Calculations on the (111) surface of cubic bixbyite Y2O3, initially clean, following adsorption of 3.1 HBr nm⁻² (1.94 nm^2 surface supercell) with r2SCAN+rVV10 (remark: a rebuilt layer, which a real surface needn't reach; from a provisional projection) yield a mean Br-Y ICOHP (added Br bonded to 3 Y) of -2.02 eV and a mean Br-Y bond order ICOBI (added Br bonded to 3 Y) of 0.32.

Calculations on a single W-for-Ni substitution 1.4 Å under the terminating Al plane of NiAl(100) with rev-vdW-DF2 (remark: this method missed its lab check on pure metals; the clean slab may be magnetic) yield a substitution energy (W taken from solid W, Ni returned to ferromagnetic solid Ni) of 1.81 eV.